Computed values

Calculations on InGeWO6 (P42nm) with r2SCAN+U yield a maximum phonon frequency of 836 cm⁻¹, a ⟨ωph⟩ of 392 cm⁻¹, a Debye temperature from the mean lattice vibrational frequency of 752 K, a maximum phonon gap width Δω_max of 22 cm⁻¹, a phonon zero-point energy EZP of 72.9 meV/atom and a specific heat at constant volume at 298 K of 0.352 J g⁻¹ K⁻¹.

With r2SCAN+rVV10, we obtain for orthorhombic Ag(O2)F (Cmcm, No. 63) a maximum phonon frequency of 1500 cm⁻¹.